DFT results

According to r2SCAN meta-GGA, a (110)-oriented AlRu3Ta2 surface [P4/mmm] (t_film = 8.8 Å) has an average nearest-neighbour interatomic distance of 2.597 Å, a distance between the top and bottom atomic planes of the slab of 6.843 Å and a minimum nearest-neighbour distance of 2.503 Å. According to r2SCAN meta-GGA, the (10-10) surface of RuCo3 [P-3m1] (11.1 Å film) has an average nearest-neighbour interatomic distance of 2.441 Å, a distance between the top and bottom atomic planes of the slab of 9.947 Å and a minimum nearest-neighbour distance of 2.386 Å. According to r²SCAN+D3(BJ), a 2D slab of ScTeI [P3m1] (2 ML) has an average nearest-neighbour interatomic distance of 2.898 Å, a distance between the outermost atomic planes of 10.30 Å and an average layer-to-layer distance of 6.877 Å. At the r2SCAN meta-GGA level, a (100)-oriented SnRuCa surface [P4/nmm] (t_film = 13.5 Å) shows an average nearest-neighbour interatomic distance of 2.748 Å, a distance between the top and bottom atomic planes of the slab of 11.41 Å and a minimum nearest-neighbour distance of 2.606 Å. According to HSE06 hybrid DFT, a (100)-oriented MgRb2Cl2I2 surface [I4/mmm] (t_film = 7.6 Å) has an average nearest-neighbour interatomic distance of 2.895 Å, a distance between the top and bottom atomic planes of the slab of 5.614 Å and a minimum nearest-neighbour distance of 2.440 Å. At the r2SCAN meta-GGA level, a (110)-oriented orthorhombic WP surface (t_film = 5.6 Å) shows an average nearest-neighbour interatomic distance of 2.374 Å, a distance between the top and bottom atomic planes of the slab of 5.481 Å and a minimum nearest-neighbour distance of 2.304 Å. At the DFT (PBEsol) level, the (001) surface of Co4InS8 [F-43m] (4.8 Å film) shows an average nearest-neighbour interatomic distance of 2.189 Å, a distance between the top and bottom atomic planes of the slab of 2.764 Å and a minimum nearest-neighbour distance of 2.130 Å. At the r2SCAN meta-GGA level, a (100)-oriented BiCoLa3 surface [I4/mcm] (t_film = 14.9 Å) shows an average nearest-neighbour interatomic distance of 2.705 Å, a distance between the top and bottom atomic planes of the slab of 14.16 Å and a minimum nearest-neighbour distance of 2.274 Å. According to HSE06 hybrid DFT, a (110)-oriented SrKBr3 surface [Cmcm] (t_film = 12.6 Å) has an average nearest-neighbour interatomic distance of 3.038 Å, a distance between the top and bottom atomic planes of the slab of 11.32 Å and a minimum nearest-neighbour distance of 2.921 Å. At the r²SCAN+D3(BJ) level, a 2D slab of NbS2 [R3m] (2 ML) shows an average nearest-neighbour interatomic distance of 2.474 Å, a distance between the outermost atomic planes of 8.932 Å and an average layer-to-layer distance of 5.878 Å. According to r2SCAN meta-GGA, a (101)-oriented Ni5Pt4Ir surface [P4/mmm] (t_film = 10.6 Å) has an average nearest-neighbour interatomic distance of 2.520 Å, a distance between the top and bottom atomic planes of the slab of 9.918 Å and a minimum nearest-neighbour distance of 2.377 Å. According to r2SCAN meta-GGA, a (010)-oriented AuBaSbTe3 surface [P2_1/m] (t_film = 4.4 Å) has an average nearest-neighbour interatomic distance of 2.817 Å, a distance between the top and bottom atomic planes of the slab of 3.595 Å and a minimum nearest-neighbour distance of 2.710 Å. At the HSE06+D3 level, a 2D slab of Bi2OS2 [C2/m] (2 ML) shows an average nearest-neighbour interatomic distance of 2.374 Å, a distance between the outermost atomic planes of 8.888 Å and an average layer-to-layer distance of 5.469 Å. According to r²SCAN+D3(BJ), a 2D slab of NiSe2 [P-3m1] (5 ML) has an average nearest-neighbour interatomic distance of 2.377 Å, a distance between the outermost atomic planes of 22.39 Å and an average layer-to-layer distance of 4.981 Å. At the r2SCAN meta-GGA level, the (11-20) surface of UB2 [P6/mmm] (10.7 Å film) shows an average nearest-neighbour interatomic distance of 2.034 Å, a distance between the top and bottom atomic planes of the slab of 9.098 Å and a minimum nearest-neighbour distance of 1.686 Å. At the HSE06 hybrid DFT level, a (100)-oriented CaCs2I4 surface [I4/mmm] (t_film = 6.0 Å) shows an average nearest-neighbour interatomic distance of 3.297 Å, a distance between the top and bottom atomic planes of the slab of 3.903 Å and a minimum nearest-neighbour distance of 3.035 Å. At the r2SCAN meta-GGA level, a (010)-oriented Al4Cu5Ni surface [Cm] (t_film = 8.1 Å) shows an average nearest-neighbour interatomic distance of 2.413 Å, a distance between the top and bottom atomic planes of the slab of 6.276 Å and a minimum nearest-neighbour distance of 2.335 Å. According to DFT (PBEsol), a (110)-oriented Heusler SnCo2Ti surface (t_film = 8.5 Å) has an average nearest-neighbour interatomic distance of 2.445 Å, a distance between the top and bottom atomic planes of the slab of 6.865 Å and a minimum nearest-neighbour distance of 2.353 Å. At the HSE06 hybrid DFT level, a (010)-oriented ordered Ga0.5Al0.5P0.25Sb0.75 surface [Cm] (t_film = 6.3 Å) shows an average nearest-neighbour interatomic distance of 2.506 Å, a distance between the top and bottom atomic planes of the slab of 4.910 Å and a minimum nearest-neighbour distance of 2.333 Å. According to HSE06 hybrid DFT, the (001) surface of Cu2HfSSe2 [C2/m] (13.3 Å film) has an average nearest-neighbour interatomic distance of 2.411 Å, a distance between the top and bottom atomic planes of the slab of 12.26 Å and a minimum nearest-neighbour distance of 2.354 Å. At the DFT (PBEsol) level, a (100) film of TaWMo (about 13 Å thick, with Ti for the outermost Mo) shows an average nearest-neighbour interatomic distance of 2.681 Å, a distance between the outermost atomic planes of 11.17 Å and a substituent–host NN distance in the slab of 2.662 Å. According to DFT (PBEsol), a (0001)-oriented Ni2Co surface [P-3m1] (t_film = 6.0 Å) has an average nearest-neighbour interatomic distance of 2.425 Å, a distance between the top and bottom atomic planes of the slab of 3.938 Å and a minimum nearest-neighbour distance of 2.425 Å. At the r2SCAN meta-GGA level, the (110) surface of Ag7Cu3 [P4/mmm] (8.1 Å film) shows an average nearest-neighbour interatomic distance of 2.679 Å, a distance between the top and bottom atomic planes of the slab of 6.185 Å and a minimum nearest-neighbour distance of 2.404 Å. According to r²SCAN+D3(BJ), a sheet of Bi2Sb2S3Se3 [Pmc21] (1 layer) has an average nearest-neighbour interatomic distance of 2.665 Å, a distance between the outermost atomic planes of 5.899 Å, a unit-cell parameter a of 3.976 Å and a length of lattice vector b of 10.08 Å.